Computed values

- N-covered W(110) at a coverage of 10.6 N atoms/nm², starting from the clean surface, removal of one surface atom as W(g), 0.85 nm² surface cell: RPBE//r2SCAN+rVV10 (remark: not checked against measurements; a rebuilt layer, which a real surface needn't reach; an upper bound) removal energy (at the easiest site found, with any ligands taken from the surface) 8.38 eV
- amorphous multicomponent oxide with In, Ga and Zn cations in a mole ratio of 4:1:1, In atom (with a share of the trapped electrons; neighbours O at 2.11, 2.12, 2.17 and 2.17 Å; nearest metal In at 2.94 Å; 1.87 Å from the defect) at an O vacancy (charge 0; the missing O was bonded to 2 In and 1 Ga; nearest metals In at 1.3 Å, In at 1.9 Å, Ga at 2.6 Å, Zn at 3.1 Å and In at 3.9 Å): HSE06 on r2SCAN geometries (remark: such values missed their lab check, which had only other elements; a learned potential made the glass) quadrupole coupling C_Q of ¹¹⁵In 174 MHz, field-gradient asymmetry η 0.65